Calculations on rhombohedral InGa$_3$AsSb$_3$ in R3m with r2SCAN+D3(BJ)+SOC (remark: doubtful: it includes the strain energy of another functional's geometry) yield a ΔE$_f$ of -0.21 eV per atom.

Calculations on tetragonal KTlCl$_4$ in I4$_1$/a with r2SCAN+rVV10 yield a ΔE$_f$ of -1.42 eV per atom.

Calculations on rhombohedral Si$_3$GeO$_8$ in R$\bar{3}$ with DFT-r2SCAN yield a ΔE$_f$ of -2.26 eV per atom.

With LAK, we obtain for tetragonal Ag$_2$CaSnS$_4$ in I$\bar{4}$2m (remark: doubtful: it includes the strain energy of another functional's geometry) a ΔE$_f$ of -0.89 eV per atom.